First-principles data

Zn4SeSTe2 (Aem2) was studied in PBEsol, where its lattice constant a equals 8.190 Å, its lattice constant b equals 8.186 Å, its lattice constant c equals 11.51 Å, its density equals 5.401 g/cm³ and its mean distance to the nearest neighbour equals 2.421 Å. Nb4Si4BiSb3 (I4mm) was studied in r²SCAN, where its lattice constant a equals 5.193 Å, its lattice constant c equals 16.54 Å, its density equals 7.879 g/cm³ and its mean distance to the nearest neighbour equals 2.710 Å.